## Co3Mn3N8 in R-3m, rhombohedral
DFT (PBE) results
remark: doubtful
formation energy per atom: 0.14 eV per atom

## Ga2B3P5 in Imm2, orthorhombic
MACE-MPA-0 (machine-learned potential) results
formation energy per atom: -0.19 eV per atom

## Cd3SiO in Pm-3m, cubic
r2SCAN meta-GGA results
formation energy per atom: 0.01 eV per atom

## ScMgS2I in I-4m2, tetragonal
DFT-LDA results
formation energy per atom: -1.67 eV per atom